DFT results

| Compound | Case | Method | Remark | Emission linewidth at 0 K for electron capture by the 0 charge state [eV] | Emission bandwidth at 0 K for hole capture by a center of charge -1 [eV] |
|---|---|---|---|---|---|
| 4H-SiC | carbon–silicon divacancy, at the hexagonal Si site and the quasi-cubic C site, total magnetic moment 2 μB (charge 0) and 1 μB (charge -1), metastable state of charge -1 | HISS | the spin is unsure; such values missed their lab check | 0.44 | 0.38 |